First-principles data

SrCa(OH)4 in I41/a
functional: r²SCAN
magnetization M: 0.00 μB/atom

griceite (LiF)
functional: r²SCAN
magnetization M: 0.00 μB/atom

KCoO2 in P4/nmm
functional: r²SCAN
magnetization M: 0.00 μB/atom

SrFe2As2 in P2/c
functional: r²SCAN
magnetization M: 0.00 μB/atom

SrSi(BO3)2 in I-42d
functional: r²SCAN
magnetization M: 0.00 μB/atom

Zn2Co3Se5 in I-4m2
functional: r²SCAN
magnetization M: 0.00 μB/atom

CuNi3O4 in P4/nmm
functional: r²SCAN
magnetization M: 0.00 μB/atom

Mn2Co13Be3Si2 in I4/mmm
functional: GGA-PBE
magnetization M: 1.10 μB/atom

Nd2Cr9O10 in P-42m
functional: r²SCAN
remark: 4f moments left out; the magnetic order is undecided
magnetization M: 0.19 μB/atom

Heusler Ni2MnSb
functional: r²SCAN
magnetization M: 1.08 μB/atom
experiment: saturation moment per atom = 0.88 μB (L2_1)

CrMoO3 in R-3
functional: r2SCAN+U
magnetization M: 0.00 μB/atom

YZnAsO in P63mc
functional: r²SCAN
magnetization M: 0.00 μB/atom

diaspore (AlO(OH)) in Pnma
functional: r²SCAN
magnetization M: 0.00 μB/atom

Mn5Ni8Cu3Ga4 in I4mm
functional: r²SCAN
magnetization M: 1.15 μB/atom

Li2SrF4 in I422
functional: r²SCAN
magnetization M: 0.00 μB/atom

KFeS2 in C2/c
functional: r²SCAN
magnetization M: 0.00 μB/atom